First-principles data

N2O* → NO* + N* on Ru(0001) with 1.3 1,5-cyclooctadiene molecules per nm² preadsorbed, 1.59 nm² cell, cod: 1,5-cyclooctadiene
functional: rev-vdW-DF2
remark: this method missed its lab check on clean surfaces' barriers
activation barrier from the adsorbed reactant: 0.11 eV
reverse activation barrier from the separately adsorbed products: 2.24 eV
energy of the transition state relative to the gas-phase reactant: -1.32 eV